{"formula": "BiSbTe3", "case": "2D sheet", "xc": "PBE", "IP [eV]": 5.2}
{"formula": "I2NbS2", "case": "2D sheet", "xc": "LDA", "IP [eV]": 5.7}
{"formula": "GeS", "case": "sheet", "xc": "PBEsol", "IP [eV]": 4.6}
{"formula": "HfSSe", "case": "2D sheet", "xc": "LDA", "IP [eV]": 5.9}